transition-state theory on rev-vdW-DF2//r2SCAN+rVV10 run on clean (110) facet of W, reaction Hf(OtBu)4 → C16H35HfO4* + H* (by C-H scission; Hf(OtBu)4 = tetrakis(tert-butoxo)hafnium) at a full inhibitor layer of 3-hexyne (bound by hexyne → C6H9* + ½ H2; 3.4 per nm²), less one molecule per cell,, in-plane cell area 1.48 nm², pressure of the gas 10 Pa (remark: not checked against measurements; an unconfirmed saddle; with estimated vibrations) finished: log10 of the reverse rate constant in s⁻¹ at 250 °C = 3.9, log10 of the reaction probability at 250 °C = -12.4